Simulation summary

parallel-stacked bilayer WS2 along the AbA BcB → AbA CaC sliding path, bottom-up stacking notation, uppercase anions by LDA (remark: not checked against measurements) → shear domain-wall energy per unit length in the FK model 1.103 eV/nm, γDW (tensile, Frenkel-Kontorova) 1.747 eV/nm, Frenkel–Kontorova width of a tensile-type domain wall 6.25 nm
a parallel bilayer of InSe sliding from AbbA BccB to AbbA CaaC stacking, at -4% biaxial strain, sites lettered from the bottom, anions in capitals by r2SCAN+rVV10 (remark: not checked against measurements) → shear domain-wall energy per unit length in the FK model 0.613 eV/nm, γDW (tensile, Frenkel-Kontorova) 1.081 eV/nm, Frenkel–Kontorova width of a tensile-type domain wall 7.19 nm